Relaxed structures from a DFT study of Cd on Ga's site next to Fe on Ga's site in GaN (P63mc)

They can include metastable forms, forms that only their symmetry keeps from distorting, and reference structures, such as a clean host or a free molecule. Many lattices were held, and may come from another functional. Learned potentials proposed many of the starting structures, and made any amorphous part.

A supercell with the defect (1 Cd, 1 Fe, 76 Ga and 78 N atoms, net moment 4 μB), relaxed in HSE06:
156
Lattice="11.1438 -2.7574 5.1846 -1.592 -8.2721 10.3692 6.3679 -5.5148 -10.3692" pbc="T T T"
N 7.945 -6.427 -8.437
Ga 6.372 -7.356 -7.777
N 9.564 -7.142 -5.899
N 6.373 -7.353 -5.824
N 12.737 -7.353 -5.825
N 4.772 -4.597 -5.821
Ga 6.353 -9.202 -5.191
Cd 9.564 -9.17 -5.168
Ga 4.783 -6.437 -5.185
Ga 7.962 -6.402 -5.191
Ga 11.146 -6.389 -5.183
N 6.371 -9.197 -3.232
N 12.739 -9.191 -3.237
N 15.915 -9.191 -3.228
N 4.782 -6.436 -3.231
N 7.966 -6.433 -3.231
N 11.145 -6.428 -3.226
N 3.186 -3.675 -3.231
N 6.365 -3.675 -3.228
N 9.562 -9.194 -3.01
Ga 4.778 -10.11 -2.595
Ga 7.957 -10.117 -2.559
Ga 14.331 -10.117 -2.585
Ga 6.378 -7.359 -2.6
Ga 9.555 -7.345 -2.556
Ga 12.73 -7.347 -2.591
Ga 15.917 -7.35 -2.588
Ga 4.776 -4.597 -2.595
Ga 7.962 -4.597 -2.599
Ga 11.15 -10.121 -2.545
N 6.362 -12.868 -0.642
N 4.773 -10.11 -0.64
N 7.944 -10.124 -0.603
N 11.165 -10.122 -0.597
N 14.331 -10.111 -0.635
N 3.188 -7.355 -0.646
N 6.373 -7.359 -0.642
N 12.735 -7.353 -0.635
N 9.551 -7.337 -0.6
N 4.775 -4.595 -0.638
N 7.961 -4.596 -0.643
N 11.14 -4.603 -0.635
N 3.179 -1.836 -0.638
Ga 7.955 -11.956 0.012
Ga 11.144 -11.956 0.015
Ga 14.317 -11.95 0.003
Ga 4.777 -11.944 0
Ga 3.188 -9.189 0.001
Ga 6.364 -9.195 0.008
Ga 9.551 -9.195 -0.013
Ga 12.745 -9.189 0.014
Ga 4.781 -6.443 -0.019
Ga 7.956 -6.432 0.003
Ga 11.145 -6.435 0.012
Ga 14.327 -6.435 0
Ga 3.187 -3.671 0.005
Ga 6.373 -3.668 -0.029
Ga 9.552 -3.679 -0.006
Ga 1.582 -0.915 -0.009
N 9.567 -14.695 1.931
N 4.781 -6.451 1.933
N 1.595 -6.448 1.933
N 6.383 -3.663 1.922
N 7.959 -11.958 1.963
N 4.771 -11.948 1.952
N 11.148 -11.95 1.963
N 14.327 -11.949 1.955
N 3.185 -9.192 1.955
N 6.366 -9.198 1.96
N 9.552 -9.193 1.952
N 12.743 -9.185 1.964
N 7.954 -6.434 1.961
N 11.147 -6.434 1.965
N 3.193 -3.676 1.973
N 9.549 -3.677 1.955
Ga 4.808 -4.609 2.52
Ga 6.363 -12.868 2.597
Ga 9.556 -12.867 2.6
Ga 12.737 -12.866 2.596
Ga 4.773 -10.112 2.595
Ga 7.964 -10.116 2.588
Ga 11.145 -10.107 2.587
Ga 14.333 -10.112 2.589
Ga 3.183 -7.351 2.583
Ga 6.368 -7.366 2.591
Ga 9.552 -7.358 2.584
Ga 12.741 -7.349 2.598
Ga 1.573 -4.611 2.573
Ga 7.955 -4.595 2.561
Ga 11.14 -4.596 2.589
Ga 3.187 -1.802 2.577
Ga 6.367 -1.829 2.581
N 14.322 -15.621 4.545
N 12.74 -12.863 4.549
N 6.349 -12.831 4.548
N 9.578 -12.827 4.549
N 1.592 -10.111 4.548
N 4.768 -10.105 4.549
N 7.971 -10.115 4.544
N 11.152 -10.095 4.54
N 6.39 -7.396 4.545
N 9.551 -7.351 4.54
N 3.192 -7.343 4.543
N 1.449 -4.695 4.474
N 5.027 -4.709 4.464
N 7.941 -4.605 4.54
N 11.122 -4.592 4.541
N 12.739 -7.343 4.551
Ga 12.737 -14.696 5.19
Ga 4.764 -11.939 5.187
Ga 7.964 -11.95 5.18
Ga 11.157 -11.927 5.186
Ga 3.18 -9.188 5.184
Ga 6.378 -9.222 5.185
Ga 9.557 -9.194 5.183
Ga 12.743 -9.189 5.174
Ga 1.569 -6.452 5.182
Ga 4.811 -6.499 5.199
Ga 7.958 -6.467 5.191
Ga 11.139 -6.431 5.178
Fe 6.392 -3.687 5.176
Ga 9.558 -3.655 5.2
N 12.734 -14.705 7.141
N 7.962 -11.949 7.137
N 11.146 -11.947 7.14
N 3.182 -9.187 7.137
N 6.372 -9.196 7.138
N 9.554 -9.191 7.138
N 1.589 -6.436 7.139
N 4.783 -6.437 7.142
N 7.958 -6.436 7.137
N 11.134 -6.428 7.121
Ga 9.554 -12.865 7.778
Ga 12.735 -12.864 7.778
Ga 1.592 -10.11 7.775
Ga 4.775 -10.107 7.769
Ga 7.964 -10.114 7.777
Ga 11.147 -10.111 7.778
Ga -0.001 -7.353 7.774
Ga 6.37 -7.362 7.784
Ga 9.554 -7.354 7.779
Ga 3.179 -7.347 7.776
N 4.776 -10.103 9.719
N 7.957 -10.114 9.731
N 11.127 -10.141 9.73
N 6.362 -7.358 9.733
N 9.524 -7.356 9.729
N 3.182 -7.347 9.728
Ga 11.137 -11.962 10.371
Ga 3.186 -9.184 10.356
Ga 6.369 -9.193 10.367
Ga 9.551 -9.194 10.364
N 11.141 -11.952 12.327
N 6.371 -9.189 12.323
N 9.55 -9.193 12.321
Ga 7.96 -10.107 12.958
